First-principles data

Ni4CoAl5 (P4/mmm, no. 123) was studied in HSE06 hybrid DFT (remark: doubtful: it includes the strain energy of another functional's geometry), where its formation energy equals -0.7 eV atom⁻¹.